Within B3LYP-D4/C-PCM, the second transition state in the aqueous cleavage of the Si-Cl bond of Si(OSiH3)(OH)2-Cl (a cluster model of SiO2 with leftover Cl) by acid hydrolysis with H3O⁺ (3 further explicit waters, etchant at 1 mol/L, associative path; at this point: Si-Cl breaks and H transfer) is found to have a Si–Cl_LG distance (LG: leaving group) of 2.567 Å and an imaginary-mode frequency νi (magnitude) of 225 1/cm.